Calculated properties

FeGaAl [P4₂/mmc, tetragonal] | PBEsol (remark: not the ground state) | bulk modulus K 123 GPa